Simulation summary

Crystal & Space group & Case & Theory & Remark & Result \\
\hline
hexagonal titanium niobium nitride TiNb2N3 & P-6m2, no. 187 & - & SevenNet-0 (machine-learned potential) & without LO-TO splitting & highest zone-center phonon frequency 649 cm-1 \\
orthorhombic intermetallic WMoRh2Co4 & Amm2, no. 38 & neutral vacancy on the W sublattice, 32-atom cell, chemical potentials of the pure elements & r2SCAN+rVV10 & doubtful: it includes the strain energy of another functional's geometry & formation energy 3.36 eV \\
(1 1 0)-oriented tetragonal intermetallic WIr5Al4 surface & P4/mmm, no. 123 & 8.2 Å slab & GGA-PBEsol & - & work function 5.09 eV \\
RbNiBr3 & P63/mmc & (10-10) surface, 18.8 Å film & WC & not the ground state & ionization energy 4.66 eV \\
monoclinic indium gallium aluminum arsenide In2Ga2Al3As7 & Cm, no. 8 & - & r²SCAN & - & lattice constant a 7.086 Å; lattice constant b 28.71 Å; lattice constant c 4.095 Å \\
Sc4BiAsSe2 & P2/m & P substituting for Se (site 2 of 2), 1 in 8 & r²SCAN & - & density of states within about 0.4 eV of the Fermi level 0.416 states/eV per atom \\
triclinic intermetallic Sc5Ir3 & P-1, no. 2 & neutral interstitial Ir, supercell size: 32 atoms, chemical potential limit: Sc-rich & GGA-PBEsol & - & formation energy 1.74 eV \\
monoclinic PtPdV6Si2Ge2 & Pm, no. 6 & - & SCAN & doubtful: it includes the strain energy of another functional's geometry & energy of mixing from PtPdV6Si4 and PtPdV6Ge4 in the Pm structure 0.712 meV/atom \\
CsTiO6I & C2 & - & HSE & - & calculated band gap 3.68 eV \\
(0 0 1)-oriented cubic tantalum silicide TaSi surface & P2_13, no. 198 & 10.0 Å slab & WC & - & density of states within about 0.2 eV of the Fermi level 0.453 states/eV per atom \\
(0 0 1)-oriented monoclinic ScSbO4 surface & P2_1/c, no. 14 & 10.5 Å slab & HSE & - & electron affinity 4.04 eV \\
cubic intermetallic Ta2MoFe & Fm-3m, no. 225 & - & r²SCAN & - & volume 15.4 Å³/atom \\